Relaxed structures from a DFT study of these cases:
- an O vacancy with added N near the interface of amorphous HfO2 on amorphous In2O3
- an O vacancy near the interface of amorphous HfO2 on amorphous In2O3

They can include metastable forms and reference structures, such as a clean host or a free molecule. Learned potentials proposed many of the starting structures, and made any amorphous part.

A periodic cell (Hf40In52NO157, charge +4, net moment 1 μB), relaxed in r2SCAN:
250
Lattice="11 0 0 0 11 0 0 0 26.2338" pbc="T T T"
Hf 7.753 8.144 0.238
Hf 5.695 5.425 0.342
O 9.568 7.164 0.284
O 5.87 9.447 0.256
O 0.101 4.569 0.401
In 1.896 5.705 0.536
O 3.993 6.396 0.495
In 9.849 0.278 0.625
O 1.08 0.801 0.615
O 7.736 0.943 0.743
O 2.794 3.683 0.994
O 2.829 9.643 1.128
In 5.767 0.318 1.411
In 0.831 2.908 1.439
In 4.35 8.248 1.383
O 3.823 1.254 1.595
O 6.592 7.113 1.614
O 8.69 9.378 1.649
O 9.948 2.02 1.901
In 10.776 8.318 1.899
In 7.95 2.847 2.073
O 5.653 4.558 2.115
O 1.575 7.218 2.051
In 2.168 0.132 2.47
O 6.135 1.98 2.682
In 4.241 3.037 2.717
O 1.04 4.721 2.918
O 0.25 10.149 3.059
O 8.258 4.667 3.165
O 5.668 10.125 3.231
O 1.414 1.935 3.309
In 7.564 9.188 3.348
O 4.348 7.425 3.361
In 6.438 5.976 3.471
In 10.192 5.339 3.621
O 10.075 7.456 3.737
In 2.414 6.398 3.766
In 10.344 1.438 3.94
O 8.307 1.943 4.092
O 3.558 4.492 4.165
O 7.202 7.584 4.508
O 2.728 10.526 4.506
In 6.378 0.918 4.593
O 4.371 1.972 4.667
In 1.649 3.571 4.665
In 4.284 9.014 4.796
O 10.487 3.425 4.856
In 0.833 9.534 5.012
O 7.937 10.406 4.968
O 2.288 8.005 5.245
In 8.252 3.649 5.351
O 6.401 5.033 5.415
O 1.364 5.556 5.567
O 10.807 0.445 5.698
O 9.246 5.493 5.676
In 8.986 7.519 5.654
In 4.828 3.686 5.823
In 3.258 0.825 6.145
O 6.738 2.418 6.202
O 5.151 10.671 6.153
O 1.913 2.536 6.469
O 10.414 8.865 6.481
O 4.655 7.892 6.577
In 9.081 10.564 6.649
In 10.826 4.818 6.899
In 2.656 6.703 6.978
In 6.02 6.331 7.133
O 7.592 7.853 7.235
O 4.199 5.163 7.26
O 4.286 2.292 7.483
O 9.765 3.048 7.537
In 0.406 1.559 7.552
O 1.963 10.853 7.658
In 5.769 9.343 7.792
In 6.105 1.384 7.882
O 7.484 10.771 8.041
O 1.567 4.929 8.154
O 10.202 6.37 8.192
O 10.229 0.053 8.408
In 3.007 3.56 8.489
O 7.32 5.173 8.623
O 1.786 7.636 8.628
In 0.483 9.241 8.562
In 8.463 7.068 8.983
O 4.801 10.957 9.045
O 5.719 7.655 9.064
In 8.745 3.507 9.33
O 1.573 2.123 9.415
In 2.747 0.296 9.636
O 6.694 2.43 9.621
In 0.701 6.017 9.671
O 9.64 8.794 9.67
In 8.76 10.803 9.94
O 4.118 4.163 10.148
O 10.346 4.457 10.243
In 6.078 4.558 10.193
O 1.419 9.924 10.478
O 9.378 1.811 10.629
O 6.885 10.125 10.781
In 5.672 0.864 10.856
In 6.112 8.129 10.967
In 0.384 2.814 11.083
O 7.986 7.13 11.064
O 3.688 1.024 11.408
O 7.74 4.279 11.402
O 0.418 7.114 11.437
O 1.602 4.637 11.533
In 9.656 8.224 11.771
In 3.57 5.112 11.916
O 3.449 7.223 11.912
O 5.633 6.056 11.977
In 1.901 8.588 11.964
O 9.174 10.258 12.043
In 8.34 2.58 12.39
O 6.737 1.257 12.581
O 0.961 1.483 12.776
In 0.045 5.466 12.798
O 10.23 3.58 12.928
In 7.599 5.796 12.878
O 6.132 8.727 12.986
In 3.077 1.938 13.166
O 4.385 3.561 13.186
In 7.368 10.39 13.263
O 9.383 6.814 13.404
In 10.569 10.881 13.401
O 0.263 8.914 13.457
Hf 4.613 7.593 13.62
O 3.21 9.085 13.58
O 9.246 1.507 14.019
O 1.615 3.706 14.178
O 7.229 3.754 14.25
O 3.771 5.878 14.448
Hf 0.093 2.521 14.622
O 6.364 6.319 14.566
O 0.557 6.201 14.738
O 8.819 9.414 14.687
O 3.68 0.751 14.784
Hf 5.26 4.295 14.883
In 2.309 10.158 15.085
O 0.587 0.405 15.2
O 6.966 0.403 15.238
Hf 10.399 7.921 15.174
Hf 2.172 5.166 15.409
Hf 7.985 2.333 15.575
O 9.728 3.672 15.647
O 4.951 8.269 15.639
O 3.543 3.648 15.945
O 1.469 8.383 15.866
O 5.929 2.644 16.238
O 8.959 6.547 16.166
N 4.411 9.323 16.246
Hf 5.057 0.781 16.332
Hf 6.929 6.83 16.484
Hf 8.234 10.26 16.52
O 9.292 0.998 16.57
O 0.935 2.457 16.606
O 5.57 5.296 16.751
O 10.009 9.166 16.914
O 7.143 8.649 17.117
Hf 9.374 4.81 17.263
Hf 0.15 0.829 17.448
O 1.805 5.059 17.352
O 8.055 3.281 17.452
O 3.968 8.97 17.457
O 3.611 1.055 17.671
Hf 2.614 3.072 17.714
O 6.272 10.968 17.71
Hf 1.989 8.331 17.802
O 1.478 10.328 17.769
Hf 6.276 4.012 18.067
O 0.304 7.212 18.074
O 7.615 5.665 18.194
O 4.458 3.355 18.56
O 8.539 10.319 18.681
O 10.602 4.429 18.76
O 1.5 1.646 19.006
Hf 9.927 8.631 18.958
Hf 6.594 9.462 19.037
O 10.079 1.573 19.054
O 2.861 6.82 19.147
O 5.68 7.618 19.107
Hf 1.131 5.762 19.394
Hf 2.83 0.098 19.462
O 8.218 7.908 19.521
O 2.195 3.923 19.634
O 2.276 9.126 19.73
O 6.089 4.489 20.113
O 4.752 10.027 20.076
Hf 0.222 2.922 20.186
Hf 6.997 6.481 20.316
O 10.516 9.985 20.266
Hf 8.902 0.589 20.382
Hf 4.006 7.993 20.392
O 0.05 7.392 20.509
O 3.88 1.517 20.616
O 7.166 1.782 20.553
Hf 4.179 3.513 20.559
O 7.207 10.205 20.96
O 8.514 5.172 21.083
O 0.331 4.88 21.197
O 9.549 2.506 21.331
O 1.828 10.905 21.361
O 5.405 7.006 21.489
Hf 5.673 0.635 21.58
Hf 0.925 9.091 21.654
Hf 7.491 3.503 21.75
O 3.269 4.678 21.915
O 1.118 2.469 22.004
Hf 9.907 6.434 22.025
O 7.887 7.48 22.032
O 2.723 7.946 21.982
O 5.402 2.785 22.171
O 9.3 0.152 22.341
O 10.056 8.52 22.649
O 4.219 10.944 22.765
O 6.445 4.913 22.928
Hf 8.11 9.552 22.864
Hf 2.411 1.046 22.971
Hf 1.378 4.405 23.037
O 0.716 6.449 23.158
Hf 10.186 1.81 23.314
O 6.765 0.356 23.418
Hf 6.431 6.888 23.417
O 8.162 2.849 23.496
Hf 4.481 4.401 23.581
O 6.196 8.902 23.568
O 3.006 2.848 23.823
O 1.219 9.098 23.764
O 4.557 6.436 23.924
O 0.754 0.681 23.968
O 10.743 3.698 23.966
O 9.314 6.28 23.992
Hf 2.644 7.319 23.973
O 2.544 5.231 24.495
Hf 5.042 10.308 24.545
Hf 10.515 7.946 24.703
O 8.587 9.014 24.778
O 3.144 0.429 24.93
O 3.573 8.903 24.895
O 9.3 1.167 25.017
Hf 7.4 1.875 25.122
O 5.125 3.844 25.428
In 9.477 4.781 25.425
O 6.921 6.568 25.378
O 5.515 1.107 25.576
O 1.326 7.415 25.584
Hf 1.812 10.062 25.612
In 3.613 2.255 25.893
O 7.85 3.679 26.226
O 10.879 9.508 26.221

A periodic cell (Hf40In52NO157, charge +5), relaxed in r2SCAN:
250
Lattice="11 0 0 0 11 0 0 0 26.2338" pbc="T T T"
Hf 7.74 8.149 0.239
O 5.861 9.447 0.241
Hf 5.679 5.427 0.343
O 9.556 7.157 0.274
O 0.102 4.573 0.398
O 3.98 6.404 0.492
In 9.842 0.281 0.613
O 1.08 0.797 0.604
In 1.888 5.714 0.555
O 7.732 0.944 0.736
O 2.795 3.685 0.985
O 2.83 9.647 1.118
In 5.765 0.318 1.404
In 0.835 2.907 1.43
In 4.349 8.25 1.391
O 3.824 1.256 1.586
O 6.579 7.12 1.611
O 8.687 9.375 1.646
O 9.952 2.019 1.887
In 10.773 8.328 1.902
In 7.954 2.845 2.07
O 5.649 4.56 2.112
O 1.575 7.235 2.06
In 2.174 0.133 2.466
O 6.136 1.981 2.673
In 4.242 3.036 2.715
O 1.053 4.733 2.911
O 0.253 10.158 3.062
O 8.261 4.667 3.158
O 5.672 10.123 3.224
O 1.422 1.94 3.298
In 7.566 9.186 3.35
O 4.35 7.424 3.366
In 6.442 5.976 3.465
In 10.198 5.339 3.609
O 10.073 7.455 3.73
In 2.419 6.403 3.771
In 10.354 1.431 3.927
O 8.317 1.937 4.078
O 3.564 4.49 4.167
O 7.205 7.58 4.508
O 2.741 10.528 4.501
In 6.389 0.92 4.582
O 4.385 1.971 4.664
In 1.653 3.573 4.66
O 10.493 3.425 4.835
In 4.294 9.014 4.799
In 0.85 9.54 5.012
O 7.943 10.405 4.967
In 8.265 3.649 5.332
O 2.302 8.009 5.253
O 6.41 5.029 5.406
O 1.378 5.557 5.572
In 8.999 7.52 5.645
O 10.823 0.451 5.694
O 9.258 5.493 5.672
In 4.837 3.686 5.82
In 3.275 0.828 6.138
O 6.756 2.42 6.191
O 5.169 10.671 6.151
O 1.933 2.54 6.465
O 10.428 8.866 6.478
O 4.67 7.89 6.586
In 9.1 10.567 6.639
In 10.839 4.833 6.898
In 2.675 6.704 6.982
In 6.045 6.33 7.109
O 7.608 7.858 7.221
O 4.223 5.163 7.272
In 0.431 1.56 7.545
O 4.305 2.293 7.485
O 9.802 3.05 7.532
O 1.981 10.847 7.649
In 5.799 9.337 7.779
In 6.125 1.377 7.86
O 7.51 10.77 8.043
O 1.583 4.935 8.161
O 10.196 6.372 8.203
O 10.254 0.053 8.403
In 3.028 3.567 8.486
O 7.346 5.173 8.613
O 1.799 7.642 8.629
In 0.493 9.24 8.552
In 8.452 7.083 8.99
O 4.833 10.952 9.035
O 5.793 7.656 9.075
In 8.78 3.518 9.309
O 1.616 2.116 9.418
In 2.774 0.272 9.617
O 6.728 2.429 9.601
In 0.71 6.033 9.666
O 9.653 8.793 9.67
In 8.781 10.809 9.923
O 4.146 4.133 10.174
In 6.098 4.538 10.157
O 10.37 4.465 10.242
O 1.435 9.923 10.489
O 9.416 1.819 10.621
In 5.701 0.879 10.834
O 6.907 10.141 10.803
In 6.119 8.169 10.979
In 0.424 2.837 11.062
O 7.987 7.16 11.095
O 3.722 0.911 11.421
O 7.744 4.303 11.393
O 0.45 7.113 11.448
O 1.64 4.646 11.535
O 3.53 7.265 11.824
In 9.687 8.231 11.766
In 3.601 5.084 11.943
O 5.646 6.068 12.047
In 1.933 8.578 11.962
O 9.183 10.268 12.022
In 8.371 2.602 12.357
O 6.755 1.299 12.565
O 1.018 1.523 12.774
In 0.104 5.471 12.823
O 10.254 3.597 12.917
In 7.627 5.807 12.883
O 6.075 8.806 13.024
In 3.135 1.859 13.145
O 4.42 3.465 13.191
In 7.383 10.424 13.236
In 10.592 10.94 13.32
O 9.413 6.815 13.413
O 0.282 8.975 13.417
Hf 4.645 7.534 13.545
O 3.176 8.936 13.721
O 9.252 1.525 13.992
O 1.599 3.8 14.23
O 7.244 3.814 14.267
O 3.808 5.79 14.281
Hf 0.124 2.555 14.608
O 6.374 6.434 14.594
O 0.649 6.292 14.703
O 8.798 9.407 14.67
O 3.676 0.644 14.801
Hf 5.271 4.29 14.863
Hf 10.38 7.952 15.14
In 2.191 10.171 15.066
O 0.536 0.447 15.167
O 6.945 0.418 15.213
Hf 2.22 5.249 15.442
Hf 8 2.316 15.547
O 9.731 3.64 15.643
O 1.265 8.508 15.889
O 3.557 3.694 15.964
N 4.173 8.059 16.011
O 5.928 2.649 16.223
O 9.08 6.481 16.187
Hf 5.046 0.84 16.328
Hf 7.098 6.749 16.481
O 3.457 7.174 16.539
Hf 8.175 10.235 16.499
O 9.26 0.955 16.556
O 0.929 2.443 16.61
O 4.017 9.184 16.571
O 5.657 5.281 16.723
O 9.908 9.117 16.933
O 6.968 8.606 16.967
Hf 9.409 4.727 17.289
Hf 0.134 0.821 17.433
O 8.056 3.228 17.448
O 1.729 5.036 17.36
O 6.204 10.903 17.647
O 3.622 1.081 17.683
Hf 2.593 3.091 17.718
O 1.539 10.356 17.695
Hf 1.95 8.31 17.782
Hf 6.288 3.992 18.07
O 0.325 7.249 18.105
O 7.672 5.61 18.212
O 4.449 3.381 18.552
O 8.47 10.305 18.655
O 10.598 4.413 18.807
O 1.475 1.649 19
O 10.059 1.562 19.037
Hf 9.879 8.618 18.959
Hf 6.547 9.448 19.025
O 5.591 7.633 19.066
O 2.84 6.808 19.184
Hf 1.127 5.754 19.43
O 8.131 7.906 19.443
Hf 2.806 0.129 19.47
O 2.186 3.918 19.641
O 2.304 9.139 19.647
O 4.722 10.034 20.015
O 6.076 4.5 20.105
Hf 0.206 2.906 20.198
O 10.49 9.984 20.229
Hf 6.968 6.478 20.315
Hf 8.865 0.592 20.359
Hf 3.975 7.998 20.41
O 7.141 1.791 20.52
O 0.003 7.387 20.515
O 3.85 1.53 20.628
Hf 4.168 3.525 20.557
O 7.17 10.205 20.941
O 8.489 5.18 21.074
O 0.323 4.874 21.214
O 9.523 2.503 21.316
O 1.802 10.885 21.349
O 5.394 7.025 21.479
Hf 5.66 0.648 21.584
Hf 7.474 3.503 21.744
Hf 0.875 9.088 21.671
O 3.256 4.686 21.909
O 1.098 2.461 22.007
Hf 9.882 6.421 22.038
O 7.872 7.487 22
O 2.663 7.951 21.969
O 5.396 2.785 22.163
O 9.281 0.15 22.311
O 10.031 8.521 22.649
O 4.201 10.924 22.742
O 6.426 4.921 22.907
Hf 8.087 9.559 22.859
Hf 2.398 1.041 22.963
Hf 1.363 4.397 23.052
O 0.682 6.444 23.179
Hf 10.166 1.806 23.308
O 6.746 0.355 23.395
Hf 6.434 6.887 23.422
O 8.142 2.843 23.483
Hf 4.465 4.413 23.581
O 6.181 8.9 23.554
O 2.99 2.849 23.813
O 1.191 9.097 23.764
O 4.55 6.449 23.91
O 0.737 0.676 23.954
O 10.72 3.694 23.966
O 9.264 6.281 23.988
Hf 2.625 7.321 23.974
O 2.542 5.235 24.489
Hf 5.028 10.304 24.537
Hf 10.498 7.943 24.708
O 8.566 9.012 24.77
O 3.135 0.431 24.913
O 3.556 8.908 24.878
O 9.279 1.155 25
Hf 7.388 1.889 25.127
O 5.123 3.846 25.418
In 9.469 4.798 25.438
O 6.904 6.57 25.38
O 5.508 1.105 25.562
O 1.317 7.417 25.587
Hf 1.802 10.066 25.613
In 3.609 2.254 25.886
O 7.849 3.678 26.222
O 10.866 9.507 26.217

A periodic cell (Hf40In52NO157, charge +5), relaxed in r2SCAN:
250
Lattice="11 0 0 0 11 0 0 0 26.2338" pbc="T T T"
Hf 7.75 8.156 0.237
O 5.875 9.454 0.244
Hf 5.692 5.435 0.343
O 9.568 7.162 0.276
O 0.108 4.578 0.397
In 1.898 5.716 0.546
O 3.992 6.409 0.488
In 9.851 0.284 0.625
O 1.086 0.804 0.61
O 7.739 0.95 0.744
O 2.799 3.69 0.99
O 2.835 9.651 1.124
In 5.769 0.324 1.405
In 0.836 2.914 1.432
In 4.357 8.256 1.386
O 3.827 1.26 1.587
O 6.587 7.128 1.613
O 8.694 9.38 1.649
O 9.955 2.027 1.896
In 10.778 8.327 1.899
In 7.956 2.849 2.071
O 5.652 4.565 2.111
O 1.576 7.23 2.056
In 2.175 0.138 2.468
O 6.137 1.986 2.678
In 4.244 3.041 2.712
O 1.044 4.728 2.914
O 0.251 10.16 3.056
O 8.259 4.67 3.161
O 5.667 10.126 3.224
O 1.419 1.94 3.304
In 7.562 9.19 3.346
O 4.351 7.424 3.361
In 6.433 5.983 3.465
In 10.194 5.345 3.611
O 10.077 7.462 3.735
In 2.417 6.402 3.766
In 10.352 1.439 3.934
O 8.315 1.94 4.084
O 3.562 4.493 4.163
O 7.199 7.586 4.507
O 2.73 10.526 4.501
In 6.381 0.921 4.584
O 4.374 1.969 4.661
In 1.655 3.573 4.659
In 4.283 9.015 4.791
O 10.493 3.429 4.857
In 0.834 9.533 5.004
O 7.931 10.406 4.969
O 2.289 8.008 5.246
In 8.248 3.655 5.328
O 6.399 5.031 5.403
O 1.374 5.556 5.566
In 8.987 7.521 5.645
O 10.811 0.445 5.695
O 9.243 5.495 5.667
In 4.831 3.683 5.817
In 3.261 0.824 6.137
O 6.745 2.42 6.194
O 5.154 10.671 6.154
O 1.921 2.539 6.468
O 10.414 8.865 6.479
O 4.653 7.89 6.575
In 9.084 10.566 6.643
In 10.828 4.811 6.877
In 2.659 6.702 6.976
In 6.023 6.333 7.103
O 7.585 7.854 7.224
O 4.206 5.16 7.264
In 0.413 1.554 7.543
O 4.294 2.285 7.475
O 9.785 3.044 7.545
O 1.968 10.85 7.654
In 5.768 9.342 7.777
In 6.112 1.377 7.866
O 7.488 10.766 8.045
O 1.562 4.921 8.151
O 10.193 6.351 8.184
O 10.235 0.052 8.406
In 2.998 3.547 8.461
In 0.487 9.239 8.544
O 7.328 5.176 8.604
O 1.78 7.627 8.627
In 8.46 7.066 8.963
O 5.722 7.667 9.071
O 4.807 10.965 9.054
In 8.76 3.511 9.319
O 1.574 2.115 9.414
In 2.751 0.292 9.633
O 6.711 2.435 9.602
O 9.631 8.791 9.648
In 0.69 6.01 9.656
In 8.762 10.815 9.926
O 4.136 4.097 10.136
In 6.08 4.545 10.144
O 10.328 4.471 10.279
O 1.434 9.905 10.467
O 9.375 1.818 10.636
In 5.658 0.905 10.848
O 6.885 10.168 10.808
In 6.143 8.188 10.948
In 0.378 2.795 11.077
O 7.976 7.132 11.058
O 3.676 0.999 11.433
O 7.708 4.292 11.404
O 0.416 7.113 11.428
O 1.591 4.605 11.513
In 9.66 8.225 11.736
In 3.559 5.019 11.888
O 3.405 7.128 11.887
In 1.921 8.56 11.933
O 5.605 6.071 12.023
O 9.168 10.242 12.016
In 8.329 2.597 12.39
O 6.72 1.285 12.578
O 0.951 1.455 12.781
In 0.047 5.457 12.768
O 10.228 3.578 12.936
In 7.613 5.815 12.852
O 6.12 8.717 12.999
In 3.073 1.905 13.196
O 4.385 3.531 13.204
In 7.34 10.404 13.231
O 9.405 6.839 13.392
In 10.509 10.881 13.406
Hf 4.639 7.463 13.509
O 0.354 8.973 13.473
O 3.252 8.967 13.597
O 9.226 1.505 14.009
O 1.645 3.664 14.161
O 7.226 3.726 14.268
O 3.804 5.865 14.507
Hf 0.098 2.512 14.607
O 6.417 6.309 14.558
O 8.847 9.433 14.636
O 0.605 6.197 14.692
O 3.662 0.633 14.801
Hf 5.276 4.271 14.897
In 2.181 10.111 14.923
Hf 10.415 7.904 15.146
O 0.555 0.419 15.208
O 6.939 0.385 15.223
Hf 2.179 5.132 15.403
Hf 7.978 2.294 15.575
O 9.724 3.626 15.648
O 4.909 8.183 15.696
O 1.413 8.408 15.866
O 3.556 3.617 15.954
O 9.058 6.463 16.16
O 5.924 2.624 16.258
Hf 5.017 0.805 16.355
Hf 7.069 6.746 16.467
Hf 8.216 10.218 16.483
O 9.277 0.952 16.561
O 0.941 2.481 16.601
N 4.078 8.333 16.581
O 5.633 5.281 16.745
O 9.933 9.064 16.882
O 3.87 9.548 16.923
O 7.088 8.594 17.031
Hf 9.406 4.731 17.28
O 1.813 5.079 17.347
Hf 0.136 0.859 17.449
O 8.06 3.231 17.466
O 3.587 1.089 17.705
Hf 2.611 3.086 17.735
O 6.233 10.908 17.664
Hf 1.999 8.332 17.795
O 1.347 10.299 17.843
Hf 6.293 3.992 18.085
O 0.364 7.263 18.101
O 7.668 5.628 18.199
O 4.465 3.368 18.569
O 8.539 10.319 18.644
O 10.639 4.447 18.778
Hf 9.937 8.651 18.949
O 10.064 1.601 19.048
O 1.483 1.679 19.013
Hf 6.611 9.467 19.039
O 2.89 6.843 19.139
O 5.637 7.664 19.068
Hf 1.163 5.78 19.417
Hf 2.798 0.139 19.5
O 8.208 7.912 19.466
O 2.21 3.948 19.644
O 2.357 9.147 19.687
O 4.77 10.056 20.05
O 6.095 4.509 20.112
Hf 0.218 2.941 20.206
Hf 7.008 6.49 20.304
O 10.489 9.994 20.284
Hf 8.903 0.599 20.379
Hf 4.016 8.017 20.417
O 7.161 1.794 20.535
O 0.051 7.406 20.515
O 3.851 1.538 20.646
Hf 4.184 3.533 20.57
O 7.219 10.215 20.944
O 8.51 5.186 21.074
O 0.34 4.896 21.207
O 9.544 2.517 21.332
O 1.805 10.904 21.362
O 5.43 7.02 21.474
Hf 5.676 0.645 21.58
Hf 0.899 9.093 21.681
Hf 7.491 3.509 21.751
O 3.273 4.7 21.916
O 1.119 2.482 22.008
Hf 9.904 6.44 22.032
O 7.896 7.496 22.004
O 2.7 7.951 21.976
O 5.41 2.792 22.167
O 9.295 0.17 22.341
O 10.053 8.529 22.658
O 4.215 10.936 22.75
O 6.447 4.92 22.923
Hf 8.109 9.568 22.865
Hf 2.417 1.058 22.97
Hf 1.379 4.414 23.052
O 0.701 6.458 23.178
Hf 10.185 1.819 23.322
O 6.76 0.358 23.398
Hf 6.458 6.891 23.418
O 8.158 2.852 23.493
Hf 4.484 4.421 23.586
O 6.198 8.905 23.553
O 3.006 2.862 23.82
O 1.215 9.107 23.768
O 4.572 6.456 23.91
O 0.757 0.693 23.964
O 10.737 3.712 23.967
O 9.283 6.289 23.983
Hf 2.65 7.331 23.979
O 2.558 5.247 24.494
Hf 5.046 10.312 24.537
Hf 10.515 7.948 24.711
O 8.583 9.021 24.775
O 3.15 0.439 24.919
O 3.575 8.915 24.889
O 9.298 1.175 25.018
Hf 7.402 1.896 25.132
O 5.132 3.852 25.425
In 9.476 4.806 25.436
O 6.922 6.575 25.381
O 5.521 1.113 25.565
O 1.332 7.425 25.588
Hf 1.814 10.075 25.616
In 3.619 2.263 25.89
O 7.855 3.688 26.226
O 10.878 9.513 26.219

A periodic cell (Hf40In52NO157, charge +4, net moment 1 μB), relaxed in r2SCAN:
250
Lattice="11 0 0 0 11 0 0 0 26.2338" pbc="T T T"
Hf 7.741 8.143 0.233
O 5.865 9.441 0.242
Hf 5.683 5.424 0.345
O 9.558 7.152 0.271
O 0.102 4.571 0.401
In 1.891 5.713 0.548
O 3.986 6.402 0.496
In 9.847 0.278 0.605
O 1.085 0.794 0.602
O 7.737 0.936 0.732
O 2.798 3.681 0.986
O 2.835 9.641 1.115
In 5.771 0.313 1.402
In 0.838 2.907 1.434
In 4.357 8.248 1.398
O 3.827 1.251 1.586
O 6.59 7.111 1.618
O 8.689 9.366 1.647
O 9.955 2.012 1.882
In 10.769 8.321 1.904
In 7.959 2.84 2.074
O 5.652 4.555 2.115
O 1.57 7.229 2.06
In 2.176 0.126 2.463
O 6.14 1.975 2.672
In 4.243 3.031 2.716
O 1.061 4.729 2.911
O 8.275 4.661 3.149
O 0.254 10.153 3.066
O 5.679 10.114 3.218
O 1.43 1.934 3.296
In 7.567 9.166 3.35
O 4.342 7.427 3.368
In 6.479 5.947 3.471
In 10.205 5.329 3.619
O 10.064 7.446 3.73
In 2.419 6.399 3.772
In 10.357 1.414 3.917
O 8.319 1.926 4.082
O 3.564 4.483 4.172
O 7.205 7.566 4.516
O 2.743 10.52 4.496
In 6.392 0.907 4.58
O 4.389 1.963 4.662
In 1.649 3.57 4.666
O 10.494 3.409 4.809
In 4.297 9.004 4.809
In 0.854 9.54 5.021
O 7.945 10.39 4.965
O 2.302 8.002 5.26
In 8.303 3.61 5.384
O 6.431 5.007 5.418
O 1.364 5.553 5.572
O 10.816 0.443 5.691
O 9.271 5.48 5.678
In 9.001 7.507 5.656
In 4.846 3.677 5.82
In 3.273 0.822 6.135
O 5.168 10.655 6.147
O 6.756 2.394 6.195
O 1.924 2.529 6.462
O 10.429 8.859 6.476
O 4.675 7.875 6.592
In 9.094 10.555 6.644
In 10.839 4.846 6.936
In 2.678 6.694 6.987
In 6.051 6.312 7.127
O 7.614 7.847 7.23
O 4.225 5.151 7.266
In 0.42 1.553 7.541
O 4.298 2.284 7.48
O 9.756 3.046 7.478
O 1.976 10.837 7.629
In 5.802 9.317 7.794
In 6.115 1.361 7.863
O 7.506 10.755 8.051
O 1.6 4.942 8.157
O 10.207 6.403 8.219
O 10.246 0.045 8.399
In 3.036 3.564 8.501
O 7.34 5.162 8.62
O 1.81 7.638 8.635
In 0.48 9.218 8.558
In 8.444 7.078 9.015
O 4.83 10.931 9.019
O 5.806 7.636 9.083
In 8.757 3.485 9.3
O 1.614 2.107 9.404
In 2.77 0.262 9.596
O 6.713 2.412 9.6
In 0.727 6.021 9.69
O 9.651 8.79 9.686
In 8.774 10.788 9.938
O 10.405 4.405 10.133
O 4.136 4.137 10.182
In 6.098 4.547 10.196
O 1.424 9.926 10.466
O 9.412 1.799 10.604
In 5.71 0.841 10.827
O 6.887 10.085 10.817
In 6.064 8.095 11.022
In 0.43 2.841 11.061
O 7.985 7.163 11.113
O 3.727 0.899 11.39
O 7.794 4.284 11.37
O 1.644 4.674 11.519
O 0.453 7.106 11.459
In 9.683 8.229 11.794
O 3.559 7.322 11.869
In 3.61 5.118 11.961
O 5.673 5.995 11.955
In 1.913 8.606 11.964
O 9.184 10.289 12.032
In 8.384 2.582 12.347
O 6.762 1.283 12.552
O 1.034 1.545 12.777
O 10.264 3.606 12.884
In 0.146 5.476 12.883
In 7.626 5.784 12.886
In 3.157 1.839 13.118
O 6.06 8.785 13.058
O 4.412 3.461 13.19
In 7.376 10.407 13.232
O 9.409 6.785 13.421
O 0.216 8.948 13.38
In 10.598 10.936 13.361
Hf 4.56 7.645 13.66
O 3.13 9.077 13.67
O 9.268 1.546 13.997
O 7.236 3.817 14.247
O 1.56 3.902 14.248
O 3.802 5.8 14.22
Hf 0.148 2.593 14.601
O 6.354 6.421 14.586
O 8.783 9.434 14.671
O 3.718 0.704 14.799
Hf 5.261 4.312 14.847
O 0.64 6.329 14.753
O 6.946 0.437 15.211
O 0.568 0.475 15.17
Hf 10.362 7.972 15.15
In 2.27 10.214 15.182
Hf 8.005 2.337 15.538
Hf 2.247 5.34 15.501
O 9.73 3.668 15.633
O 1.193 8.573 15.867
O 3.541 3.743 15.967
N 4.161 7.998 15.967
O 5.924 2.666 16.219
O 9.026 6.512 16.198
Hf 5.066 0.847 16.334
Hf 7.034 6.78 16.485
O 3.365 7.08 16.534
Hf 8.171 10.261 16.507
O 9.261 0.977 16.555
O 0.929 2.46 16.611
O 3.882 9.191 16.559
O 5.639 5.279 16.722
O 9.885 9.135 16.938
O 6.966 8.644 16.981
Hf 9.396 4.759 17.278
Hf 0.134 0.836 17.426
O 8.054 3.251 17.437
O 1.7 5.029 17.39
O 3.622 1.09 17.676
Hf 2.587 3.105 17.712
Hf 2.007 8.315 17.711
O 1.537 10.376 17.69
O 6.237 10.947 17.669
Hf 6.281 3.998 18.062
O 0.348 7.265 18.091
O 7.643 5.626 18.217
O 4.444 3.386 18.553
O 8.481 10.317 18.668
O 10.57 4.426 18.811
Hf 9.902 8.624 18.946
O 10.057 1.571 19.038
O 1.472 1.653 18.999
Hf 6.555 9.459 19.017
O 5.607 7.639 19.067
O 2.853 6.78 19.223
Hf 2.81 0.127 19.443
Hf 1.128 5.772 19.416
O 8.155 7.911 19.443
O 2.178 3.916 19.648
O 2.343 9.132 19.604
O 4.742 10.054 20.023
O 6.077 4.495 20.109
Hf 0.202 2.919 20.186
O 10.505 9.988 20.231
Hf 6.977 6.481 20.296
Hf 8.873 0.59 20.359
Hf 3.979 7.991 20.397
O 7.143 1.786 20.527
O 0.01 7.393 20.512
O 3.851 1.532 20.623
Hf 4.161 3.527 20.552
O 7.179 10.2 20.948
O 8.487 5.18 21.079
O 0.319 4.881 21.217
O 9.524 2.507 21.319
O 1.818 10.873 21.34
O 5.401 7.01 21.474
Hf 5.656 0.639 21.565
Hf 7.471 3.502 21.742
Hf 0.878 9.088 21.665
O 3.253 4.684 21.916
O 1.095 2.461 22.004
Hf 9.885 6.423 22.03
O 7.876 7.487 22
O 2.673 7.965 21.967
O 5.391 2.786 22.162
O 9.287 0.149 22.315
O 10.034 8.522 22.649
O 4.206 10.928 22.744
O 6.43 4.909 22.926
Hf 8.089 9.558 22.855
Hf 2.399 1.039 22.952
Hf 1.363 4.398 23.045
O 0.688 6.449 23.176
Hf 10.171 1.808 23.299
O 6.75 0.35 23.399
Hf 6.43 6.883 23.408
O 8.145 2.84 23.482
Hf 4.467 4.405 23.579
O 6.184 8.896 23.557
O 2.99 2.844 23.814
O 1.192 9.096 23.763
O 0.741 0.674 23.946
O 4.547 6.444 23.903
O 10.724 3.693 23.969
O 9.274 6.278 23.985
Hf 2.627 7.32 23.965
O 2.538 5.234 24.492
Hf 5.033 10.305 24.531
Hf 10.501 7.941 24.703
O 8.572 9.012 24.771
O 3.136 0.427 24.91
O 3.559 8.905 24.872
O 9.287 1.155 24.997
Hf 7.394 1.879 25.119
O 5.117 3.846 25.424
In 9.471 4.792 25.435
O 6.9 6.571 25.376
O 5.511 1.103 25.564
O 1.323 7.42 25.585
Hf 1.808 10.058 25.608
In 3.607 2.249 25.885
O 7.85 3.672 26.22
O 10.871 9.503 26.22
